DFT results

Crystal, Space group, System, Functional, Partial charge on palladium from Bader analysis [e], Local magnetic moment on Pd [μ_B], Relaxation volume [Å³], Shortest palladium-boron distance [Å], Shortest palladium-zirconium distance [Å]
ZrB2, P6/mmm, Pd on B's site, DFT-r2SCAN, -1.33, 0, 15.6, 2.05, 2.64